DFT results

pristine W(110), reaction [C7H5O2]* + Hf(NMe2)4 → NMe2* + [C7H5O2]Hf(NMe2)3* (Hf(NMe2)4 = tetrakis(dimethylamido)hafnium) at a full inhibitor layer of benzoic acid (bound by PhCOOH → C7H5O2* + ½ H2; 2.0 per nm²), 1.48 nm² slab cell, gas phase at 10 Pa
functional: transition-state theory on optB88-vdW//r2SCAN+rVV10
remark: not checked against measurements; with estimated vibrations
log10 of the first-order rate constant for reaction of the adsorbed species, in s⁻¹, at 250 °C: -14.9

TiN (100), bare, reaction LaCp3 → La(C5H5)2* + C5H5* (LaCp3 = tris(cyclopentadienyl)lanthanum), lateral cell area: 1.16 nm²
functional: r2SCAN+rVV10
remark: this method missed its lab check on barriers; crowded by its periodic images; the path was followed in a higher electronic state
activation barrier from the adsorbed state: 0.54 eV
transition-state energy referenced to the reactants at infinite separation: -0.77 eV

amorphous Ta₂O₅ surface bearing 4.7 OH groups per nm², reaction MoCl5 → MoCl4* + Cl* at a full inhibitor layer of (dimethylamino)trimethylsilane (bound by SiMe3(NMe2) + H* → SiC3H9* + C2H7N; 3.9 per nm²), less one molecule per cell,, 1.27 nm² slab cell, gas phase at 10 Pa
functional: transition-state theory on rev-vdW-DF2//r2SCAN+rVV10
remark: not checked against measurements; a higher saddle may lie on the way; a product has no bond to the surface, and might desorb; an unconfirmed saddle; one patch of a glass that a learned potential made; the slab has a lower form; with estimated vibrations
log kb (base 10, backward reaction, s⁻¹) at 400 °C: 3.0

pristine Cu(111), reaction [C6H5S]* + HfCl4 → Cl* + [C6H5S]HfCl3 at a full inhibitor layer of benzenethiol (bound by PhSH → C6H5S* + ½ H2; 5.4 per nm²), lateral cell area: 1.48 nm²
functional: optB88-vdW//r2SCAN+rVV10
remark: not checked against measurements; from a constrained structure, not a true saddle; the top may be a constrained point on the way into the layer
transition-state energy referenced to the reactants at infinite separation: 0.66 eV

bare Mo(110), MoF6 adsorbed on a full inhibitor layer of (dimethylamino)trimethylsilane (bound by SiMe3(NMe2) → SiC5H14N* + ½ H2; 2.0 per nm²), 1.54 nm² cell, gas at 10 Pa
functional: transition-state theory on rev-vdW-DF2//r2SCAN+rVV10
remark: not checked against measurements; with estimated vibrations
log10(equilibrium coverage) of the molecularly adsorbed species at 400 °C, as a fraction of sites and with reactions neglected: 0.0

amorphous Al2O3 with 7.2 OH per nm², reaction MoCl5 → MoCl4* + Cl* at a full inhibitor layer of octylphosphonic acid (bound by OctPO3H2 → OctPO3H2*; 4.5 per nm²), less one molecule per cell,, 1.11 nm² cell
functional: r2SCAN+rVV10
remark: not checked against measurements; an unconfirmed saddle; one patch of a glass that a learned potential made; the reference layer relaxed to a lower form; the slab has a lower form
transition-state energy referenced to the reactants at infinite separation: 0.69 eV
activation barrier from the adsorbed state: 1.75 eV
TS energy on the inhibited surface relative to that on the uninhibited surface, each at its best site: 2.45 eV

wurtzite CoO(0001) with 5.7 bridging OH per nm² (a model of native cobalt oxide), reaction MoCl5 → MoCl4* + Cl* at a full inhibitor layer of 3-hexyne (bound by hexyne + H* → C6H11*; 2.8 per nm²), less one molecule per cell,, lateral cell area: 1.40 nm²
functional: rev-vdW-DF2//r2SCAN+rVV10
remark: not checked against measurements; this method nearly closes the oxide's gap
transition-state energy referenced to the reactants at infinite separation: -2.48 eV
activation barrier from the adsorbed state: 0.03 eV
TS energy on the inhibited surface relative to that on the uninhibited surface, each at its best site: 1.25 eV

pristine NiSi(010) in the Pnma setting, where b is the smallest lattice parameter, reaction Hf(NMe2)4 → Hf(NMe2)3* + NMe2* (Hf(NMe2)4 = tetrakis(dimethylamido)hafnium) at a full inhibitor layer of butanethiol (bound by BuSH → C4H9S* + H*; 4.4 per nm²), lateral cell area: 1.13 nm²
functional: rev-vdW-DF2//r2SCAN+rVV10
remark: not checked against measurements; from a constrained structure, not a true saddle; the slab has a lower form
transition-state energy referenced to the reactants at infinite separation: 4.03 eV
TS energy on the inhibited surface relative to that on the uninhibited surface, each at its best site: 6.06 eV